Computed values

We ran harmonic transition-state theory on r2SCAN+rVV10//rev-vdW-DF2 on the reaction Al(CH3CH(CH3)O)(N(CH3)2)* → Al(CH3CH(CH3)O)* + N(CH3)2* on Al-terminated γ-TiAl(110) (remark: the same calculation in rev-vdW-DF2 missed its lab check on barriers; the slab's lower magnetic state isn't used) and found that its log10 of the forward rate constant in s⁻¹ (200 °C) is 1.7, its log10 of the forward rate constant in s⁻¹ (300 °C) is 3.9, its log10 of the forward rate constant in s⁻¹ (400 °C) is 5.4 and its log10 of the backward rate constant in s⁻¹ (300 °C, per site at unit coverages) is 8.5.
We ran harmonic transition-state theory on r2SCAN+rVV10//rev-vdW-DF2 on the reaction cyclo[CH(SiI)CHCHCHCH]* → (Cp)* + SiI* on Si-terminated hexagonal MoSi2(10-11) (remark: the same calculation in rev-vdW-DF2 missed its lab check on barriers; the surface itself rearranges) and found that its log10 of the forward rate constant in s⁻¹ (200 °C) is 1.9, its log10 of the forward rate constant in s⁻¹ (300 °C) is 3.9, its log10 of the forward rate constant in s⁻¹ (400 °C) is 5.4 and its log10 of the backward rate constant in s⁻¹ (300 °C, per site at unit coverages) is 6.8.
We ran harmonic transition-state theory on optB88-vdW//rev-vdW-DF2 on the reaction MoCl5* → MoCl4* + Cl* on Mo(110) precovered with 3.6 CH3 per nm² (1.12 nm² cell) (remark: the same calculation in rev-vdW-DF2 missed its lab check on clean surfaces' barriers; a bond is so stretched that an adsorbate may be little more than its pieces; an adsorbed state may be short-lived; it may split as it lands; the saddle has no imaginary mode on a rigid slab; the layer rearranges into a higher form than its reference, and a lower one may exist; may be too fast, as any rise to the separated fragments isn't counted) and found that its log10 of the forward rate constant in s⁻¹ (200 °C) is 9.9, its log10 of the forward rate constant in s⁻¹ (300 °C) is 10.4 and its log10 of the forward rate constant in s⁻¹ (400 °C) is 10.7.
We ran harmonic transition-state theory on RPBE//rev-vdW-DF2 on CH3OH_ad → CH2OH_ad + H_ad on TiSi2(021) (C49 phase, Si termination, axes b > c > a) and found that its log10 of the forward rate constant in s⁻¹ (200 °C) is -4.4, its log10 of the forward rate constant in s⁻¹ (300 °C) is -1.6, its log10 of the forward rate constant in s⁻¹ (400 °C) is 0.3, its log10 of the backward rate constant in s⁻¹ (300 °C, per site at unit coverages) is -3.2 and its log10 of the reaction probability per collision from the gas (300 °C) is -17.4.
When the reaction CHC(O)O* → CO2* + CH* on Ir(111) is calculated with harmonic transition-state theory on r2SCAN+rVV10//rev-vdW-DF2 (remark: the same calculation in rev-vdW-DF2 missed its lab check on barriers), the log10 of the forward rate constant in s⁻¹ (200 °C) is 7.8, the log10 of the forward rate constant in s⁻¹ (300 °C) is 8.8, the log10 of the forward rate constant in s⁻¹ (400 °C) is 9.6 and the log10 of the backward rate constant in s⁻¹ (300 °C, per site at unit coverages) is 0.0.
We ran harmonic transition-state theory on RPBE//rev-vdW-DF2 on the surface reaction CHCHCHCHCH(ads) + O(ads) → CHCHCHCHC(ads) + OH(ads) on Ru(0001) and found that its log10 of the forward rate constant in s⁻¹ (200 °C, per site at unit coverages) is -0.3, its log10 of the forward rate constant in s⁻¹ (300 °C, per site at unit coverages) is 2.1, its log10 of the forward rate constant in s⁻¹ (400 °C, per site at unit coverages) is 3.8 and its log10 of the backward rate constant in s⁻¹ (300 °C, per site at unit coverages) is 3.6.
When the dissociation of SiI2N(C(CH3)(NCH(CH3)2))(CH(CH3)2)* into SiIN(C(CH3)(NCH(CH3)2))(CH(CH3)2)* and I* on Ni-terminated δ-Ni2Si(100) (b < a < c setting) is calculated with harmonic transition-state theory on rev-vdW-DF2 (remark: this method missed its lab check on barriers), the log10 of the forward rate constant in s⁻¹ (200 °C) is 9.9, the log10 of the forward rate constant in s⁻¹ (300 °C) is 10.3, the log10 of the forward rate constant in s⁻¹ (400 °C) is 10.6 and the log10 of the backward rate constant in s⁻¹ (300 °C, per site at unit coverages) is -0.3.
When the reaction SiOH* → OH* + Si* on Si-terminated Mo3Si(110) is calculated with harmonic transition-state theory on optB88-vdW//rev-vdW-DF2 (remark: the same calculation in rev-vdW-DF2 missed its lab check on barriers), the log10 of the forward rate constant in s⁻¹ (200 °C) is 7.4, the log10 of the forward rate constant in s⁻¹ (300 °C) is 8.3, the log10 of the forward rate constant in s⁻¹ (400 °C) is 8.9 and the log10 of the backward rate constant in s⁻¹ (300 °C, per site at unit coverages) is 8.2.
We ran harmonic transition-state theory on optB88-vdW//rev-vdW-DF2 on decomposition of adsorbed Al(CH3)3I to adsorbed Al(CH3)2I and adsorbed CH3 on Al/Sc-terminated Al3Sc(111) (remark: the same calculation in rev-vdW-DF2 missed its lab check on barriers; an adsorbate has partly split; no saddle, as the path falls straight to the products) and found that its log10 of the forward rate constant in s⁻¹ (200 °C) is 7.0, its log10 of the forward rate constant in s⁻¹ (300 °C) is 7.9 and its log10 of the forward rate constant in s⁻¹ (400 °C) is 8.5.
When the reaction MoO2(NH2)Cl2* → MoO2(NH)Cl2* + H* on Mo/N-terminated β-Mo2N(001) is calculated with harmonic transition-state theory on r2SCAN+rVV10//rev-vdW-DF2 (remark: the same calculation in rev-vdW-DF2 missed its lab check on barriers), the log10 of the forward rate constant in s⁻¹ (200 °C) is -3.6, the log10 of the forward rate constant in s⁻¹ (300 °C) is -0.6, the log10 of the forward rate constant in s⁻¹ (400 °C) is 1.5 and the log10 of the backward rate constant in s⁻¹ (300 °C, per site at unit coverages) is 2.2.
We ran harmonic transition-state theory on r2SCAN+rVV10//rev-vdW-DF2 on N2H4* dissociation to 2 NH2* on Rh(111) pre-covered with 4.0 Cl atoms/nm² (1.01 nm² cell) (remark: the same calculation in rev-vdW-DF2 missed its lab check on clean surfaces' barriers; the slab's lower magnetic state isn't used) and found that its log10 of the forward rate constant in s⁻¹ (200 °C) is 8.0, its log10 of the forward rate constant in s⁻¹ (300 °C) is 9.0, its log10 of the forward rate constant in s⁻¹ (400 °C) is 9.6 and its log10 of the backward rate constant in s⁻¹ (300 °C, per site at unit coverages) is -1.3.
We ran harmonic transition-state theory on RPBE//rev-vdW-DF2 on the acetylacetonate-loss step Al(C5H7O2)Cl2* → AlCl2* + C5H7O2* on NiAl(110) (mixed Al/Ni termination) (acac: acetylacetonate) (remark: the reactant is unbound in this method, so this means little) and found that its log10 of the forward rate constant in s⁻¹ (200 °C) is 4.0, its log10 of the forward rate constant in s⁻¹ (300 °C) is 5.6 and its log10 of the forward rate constant in s⁻¹ (400 °C) is 6.8.
When loss of one H atom from adsorbed CH2C(CH2)N to the surface, forming CH2C(CH)N* and H*, on Si-terminated TaSi2(10-12) is calculated with harmonic transition-state theory on optB88-vdW//rev-vdW-DF2 (remark: the same calculation in rev-vdW-DF2 missed its lab check on barriers; the surface itself rearranges), the log10 of the forward rate constant in s⁻¹ (200 °C) is 4.8, the log10 of the forward rate constant in s⁻¹ (300 °C) is 6.3, the log10 of the forward rate constant in s⁻¹ (400 °C) is 7.3 and the log10 of the backward rate constant in s⁻¹ (300 °C, per site at unit coverages) is 7.2.
We ran harmonic transition-state theory on RPBE//rev-vdW-DF2 on the surface reaction CH3CH(CH3)NC(CH3)(O)NCH(CH3)CH3(ads) + O(ads) → CH3CH(CH3)NC(CH3)(O)NC(CH3)CH3(ads) + OH(ads) on Co(0001) and found that its log10 of the forward rate constant in s⁻¹ (200 °C, per site at unit coverages) is -3.5, its log10 of the forward rate constant in s⁻¹ (300 °C, per site at unit coverages) is -0.7, its log10 of the forward rate constant in s⁻¹ (400 °C, per site at unit coverages) is 1.3 and its log10 of the backward rate constant in s⁻¹ (300 °C, per site at unit coverages) is -4.3.
When the dissociation of SiH3CH3* into SiH2CH3* and H* on the Si-terminated HfSi(210) surface (lattice parameters b < c < a) is calculated with harmonic transition-state theory on r2SCAN+rVV10//rev-vdW-DF2 (remark: the same calculation in rev-vdW-DF2 missed its lab check on barriers), the log10 of the forward rate constant in s⁻¹ (200 °C) is 11.4, the log10 of the forward rate constant in s⁻¹ (300 °C) is 11.7, the log10 of the forward rate constant in s⁻¹ (400 °C) is 11.9, the log10 of the backward rate constant in s⁻¹ (300 °C, per site at unit coverages) is 10.4 and the log10 of the reaction probability per collision from the gas (300 °C) is 0.0.
When the reaction Si2* → 2 Si* on Al-terminated Al3Ti(110) is calculated with harmonic transition-state theory on r2SCAN+rVV10//rev-vdW-DF2 (remark: the same calculation in rev-vdW-DF2 missed its lab check on barriers), the log10 of the forward rate constant in s⁻¹ (200 °C) is 9.9, the log10 of the forward rate constant in s⁻¹ (300 °C) is 10.4, the log10 of the forward rate constant in s⁻¹ (400 °C) is 10.8 and the log10 of the backward rate constant in s⁻¹ (300 °C, per site at unit coverages) is 8.1.